compound & system & functional & remark & result \\
\hline
Mg at the Σ = 9 (114)[1-10] symmetric tilt grain boundary in fcc Cu & 0.92 solute atoms per nm² & DFT (r2SCAN) & this method missed its lab check; a lower structure may exist & segregation energy from its most stable site in bulk Cu (negative if bound) (most stable site) -0.50 eV \\
Mg diffusion along the coincident-site Cu(111)/Si3N4(0001) heterointerface (β-Si3N4) & matched at 9:1 surface cells, rotated by 0°, Si3N4 strained by -0.3% and -0.3% & DFT (r2SCAN) & this method missed its lab check; an idealized interface; may depend on the cell's width & segregation energy from its most stable site in bulk Cu (negative if bound) -0.78 eV \\
Co diffusion along the coincidence interface of Cu(111) with N-terminated wurtzite AlN(000-1) & matched at 13:9 surface cells, rotated by 13.9°, AlN strained by -2.2% and -2.2% & RPBE & the same calculation in r2SCAN missed its lab check; an idealized interface; the cell's two interfaces act on each other across the thin layer & segregation energy from its most stable site in bulk Cu (negative if bound) -0.05 eV \\
Ag diffusion along the coincidence-site-lattice interface between Cu(111) and N-terminated WC-structured TaN(0001) & matched at 4:3 surface cells, rotated by 30°, TaN strained by -0.6% and -0.6% & DFT-PBEsol & the same calculation in r2SCAN missed its lab check; an idealized interface & segregation energy from its most stable site in bulk Cu (negative if bound) -0.06 eV \\